First-principles data

At the SCAN level, monoclinic Ba6STeSe4 (C2/m) (remark: doubtful: it includes the strain energy of another functional's geometry) shows a formation energy per atom of -2.3 eV atom⁻¹.